First-principles data

At the RPBE//rev-vdW-DF2 level, the dissociation of adsorbed AlHCl₂ into adsorbed AlCl₂ and H on Ir(111) shows an energy of the transition state relative to the gas-phase reactant of -1.96 eV.

At the PBE0-D3(BJ)//ωB97X-D3(BJ) level, gaseous MoEt (name: ethylmolybdenum) (remark: not checked against measurements) shows a vertical ionization energy of 7.15 eV, an adiabatic ionization energy (the cation is rearranged) of 6.65 eV, a vertical electron affinity of 0.31 eV, an adiabatic electron affinity of 0.33 eV and an anion vertical detachment energy of 0.33 eV.

At the r²SCAN level, HfO$_{2}$:Ba (Pca2₁, 9.38% cation-site substitution, 4.69% of O sites vacant for charge balance) (zero stress, single Hf$_{29}$Ba$_{3}$O$_{61}$ SQS, homogeneous polarization switching via the tetragonal phase) (remark: not checked against measurements; a more distorted form of the stress-free polar phase is lower; the tetragonal structure is no minimum here, so the path may pass by others) shows a switching barrier of 64.6 meV per formula unit, an energy of the reversed state relative to the start, with the dopants left in place of 52.9 meV per formula unit and a spontaneous polarization (half the charge switched along c) of 38.1 μC/cm².

According to CCSD(T)//ωB97X-D3(BJ), the gas-phase dissociative ionization e⁻ + GeMeCl3 → GeCl3 + CH3⁺ + 2 e⁻ (remark: not checked against measurements) has a thermochemical threshold energy at 0 K of 13.24 eV.

At the PBEsol on r²SCAN geometries level, Bi on Nb's site at the coherent twin boundary on (112) in Nb (niobium) (space group Im$\bar{3}$m) (with an in-plane translation away from the ideal structure) (remark: not checked against measurements; the reference site may not be converged) shows a segregation energy (on the site nearest the fault plane, negative if bound) of -0.049 eV.

According to r²SCAN, an O atom (bonded to 2 In and 1 Ga; 2.52 Å from the defect) at an O vacancy holding two H (charge 0; as two H on metals; the missing O was bonded to 2 In and 2 Ga; nearest metals Ga at 1.8 Å, In at 2.1 Å, Ga at 2.4 Å, In at 2.5 Å and In at 3.6 Å) in amorphous InGaZnO$_{4}$ generated with a cooling rate of 270 K/ps (remark: such values missed their lab check; a learned potential made the glass) has a quadrupole coupling C_Q of ¹⁷O of 4.68 MHz and a field-gradient asymmetry η of 0.30.

At the vdW-DF2 level, MeSH adsorbed on bare Ru(0001) (coverage 0.99 per nm², intact) (remark: the same calculation in r2SCAN+rVV10 missed its lab check; at best metastable, as a reacted form is lower in r2SCAN+rVV10) shows an adsorption energy (negative if bound) of -0.84 eV.

According to r²SCAN+rVV10//rev-vdW-DF2, the (101) surface of IrSi (space group Pnma) (outer planes as cut: Si/Ir2/Ir2/Si at depths of 0.0/0.2/1.9/2.1 Å, axes: 5.6 × 3.3 × 6.3 Å) (remark: not checked against measurements) has a surface energy (at mid-range chemical potentials) of 3.36 J/m2.

At the RPBE//rev-vdW-DF2 level, the reaction Ru(dmbd)(CO)* → Ru(dmbd)* + CO* on Ru/Si-terminated CsCl-type RuSi(110) (dmbd: 2,3-dimethylbutadiene) (remark: this method puts whole depositions too far uphill) shows a reaction energy (each species adsorbed separately) of 0.12 eV.

At the rev-vdW-DF2 level, Cl transfer from adsorbed cyclo[C(CH$_{3}$)(SiCl$_{2}$)CHCHCHCH] to the Si-terminated PtSi(011) surface (indexed with b < a < c) to form adsorbed cyclo[C(CH$_{3}$)(SiCl)CHCHCHCH] shows a Si-Cl distance in the transition state (breaking bond) of 3.12 Å, a magnitude of the transition state's imaginary frequency (rigid slab) of 57 cm-1, a net Bader charge on the adsorbate in the transition state of -1.23 e and a zero-point correction to the forward barrier of -0.04 eV.

At the PBEsol ΔSCF on r²SCAN+rVV10 geometries level, a Ta atom (in Cl4Ta; bonded to 4 Cl, and to 4 W of the surface) of reacted TaCl5 (split into Cl4Ta (on W) and Cl (on W)) on clean W(110) (surface coverage 0.88 nm⁻²) (remark: its lab check passed, but had no case like this; its calibration, in a metal, may not carry over; other products may be lower; less sure for a transition metal in a compound) shows a core-level Ta 4f7/2 binding energy (from the Fermi level, calibrated to one measured line) of 23.47 eV.

According to LDA, polar orthorhombic (space group No. 29) ZrO$_{2}$ co-substituted with Gd (6.25% of cation sites) and Ge (3.12% of cation sites) plus compensating O-site vacancies (1.56% of O sites) (stress-free, Zr$_{29}$Gd$_{2}$GeO$_{63}$ SQS supercell, one configuration) (remark: not checked against measurements) has a lattice constant a of 5.207 Å, a lattice constant b of 5.040 Å and a lattice constant c of 5.061 Å.

At the r²SCAN level, P$_\text{Si}$-C$_\text{i}$ in 4H-silicon carbide (space group P6$_{3}$mc) (4H phase, q = -1, Si lattice site with 4 Si–C distances of 1.89–1.90 Å) (remark: such values missed their lab check) shows an initial-state C 1s binding-energy shift from the perfect crystal (one atom 0.8 Å from the defect's centre) of -1.35 eV, an initial-state C 1s binding-energy shift from the perfect crystal (one atom 1.9 Å from the defect's centre) of -0.36 eV, an initial-state C 1s binding-energy shift from the perfect crystal (one atom 2.1 Å from the defect's centre) of -1.12 eV, an initial-state C 1s binding-energy shift from the perfect crystal (one atom 2.2 Å from the defect's centre) of 0.19 eV, an initial-state C 1s binding-energy shift from the perfect crystal (one atom 2.3 Å from the defect's centre) of 0.23 eV and an initial-state C 1s binding-energy shift from the perfect crystal (one atom 3.2 Å from the defect's centre, the lower in value of 2 sorts there) of -0.85 eV.

According to transition-state theory on rev-vdW-DF2//r²SCAN+rVV10, the reaction [C4H9S]* + Mo(C6H6)2 → [C4H9S]Mo(C6H6)* + C6H6 at a full inhibitor layer of butanethiol (bound by BuSH → C4H9S* + ½ H2; 5.9 per nm²) on clean Mo(110) (10 Pa gas pressure, 1.54 nm² cell) (remark: not checked against measurements; a structure isn't fully relaxed; from a constrained structure, not a true saddle; with estimated vibrations) has a log10 of the rate constant of the reaction from the adsorbed state in s⁻¹ (250 °C) of -53.2.

According to r²SCAN+rVV10, hydroxylated α-quartz SiO$_{2}$(0001) (9.7 geminal silanols/nm²) after adsorption of 1.4 HF/nm² (simulation cell with a 1.44 nm² cross-section parallel to the surface) has a highest occupied level of the slab (relative to vacuum) of -7.96 eV and a lowest unoccupied level of the slab (relative to vacuum) of -1.57 eV.

According to scalar-relativistic MP2, a single gas-phase pair of neutral Cr and Ga atoms (for the lowest-energy unrestricted determinant found) (remark: unlike r2SCAN's) has a net number of unpaired spins (1.3 Å apart) of 1, a net number of unpaired spins (1.4 Å apart) of 1 and a net number of unpaired spins (2.2 Å apart) of 7.

At the B3LYP-D4/C-PCM with no outer waters level, the [PtCl₄]²⁻ dianion in the aqueous phase (square planar, S = 0) shows a zero-point energy of 10.9 kJ/mol, a harmonic wavenumber of the symmetric stretch of the bonds to Pt of 303 cm-1 and a coordination number of Pt of 4.

According to PBE0-D3(BJ)//ωB97X-D3(BJ), the gas-phase ion-pair formation e⁻ + LaCl2(NEtMe) → LaCl(NEtMe)⁺ + Cl⁻ + e⁻ (remark: not checked against measurements) has a thermochemical threshold energy at 0 K of 6.91 eV.

According to ωB97X-D3(BJ), the gas-phase reaction HfCpCl3 + Si(O)(OSiH3)2 → Hf(OSi(OSiH3)2(cyclo[CHCHCHCHCH]))Cl3 (second reactant: a molecular model of a silanone, which is an Si=O; surface modeled: silica) (remark: the new group bends back onto the metal, which a surface may not allow) has a reaction entropy at 298 K and 1 bar of -198.6 J/(mol K) and a zero-point contribution to the reaction enthalpy of 3.2 kJ/mol.

According to a collision-limit estimate on r²SCAN-D4//PBE0-D3(BJ), the gas-phase reaction GaMe(NMe2)2 → GaMe(NMe2) + NMe2 (remark: not checked against measurements) has a log10 of an upper bound on the high-pressure rate constant in s⁻¹ (200 °C) of -11.8, a log10 of an upper bound on the high-pressure rate constant in s⁻¹ (300 °C) of -6.3 and a log10 of an upper bound on the high-pressure rate constant in s⁻¹ (400 °C) of -2.5.

According to PBE0-D3(BJ)//ωB97X-D3(BJ), the gas-phase bond fission of RuO$_{2}$I$_{2}$ yielding RuO$_{2}$I + I (remark: not checked against measurements) has a bond dissociation energy at 0 K of 1.63 eV.

At the HSE06 on r²SCAN+rVV10 geometries level, a free-standing (110) film of 8 cation layers cut from monoclinic (P21/c) HfO2 (at -1.5% biaxial strain, bare) (remark: not checked against measurements; the k-mesh can miss a band edge) shows an electron affinity (from the bulk band edge, mean of both faces) of 1.15 eV.

According to rev-vdW-DF2 with spin-orbit coupling, a 5-layer stack of BN in Ab Bc Ca Ac Cb stacking (bottom-up stacking notation, uppercase anions) (remark: not checked against measurements) has a mean electrostatic potential at layer 2's atoms minus layer 1's (from the bottom) of 163.0 mV, a mean electrostatic potential at layer 3's atoms minus layer 2's (from the bottom) of 141.0 mV, a mean electrostatic potential at layer 4's atoms minus layer 3's (from the bottom) of 5.1 mV and a mean electrostatic potential at layer 5's atoms minus layer 4's (from the bottom) of 105.0 mV.

At the PBE0-D3(BJ)/SMD//B3LYP-D4 with no outer waters and a literature proton hydration energy level, H⁺ dissociation from C$_{2}$H$_{6}$NO$_{2}$⁺ (the conjugate acid of C$_{2}$H$_{5}$NO$_{2}$) in aqueous medium (ligand, in any protonation state: glycinate) (remark: the same calculation in ωB97M-V/SMD missed its lab check; the method's mean absolute error on like measurements is 3.8 log units) shows a pKa at 25 °C of 3.4.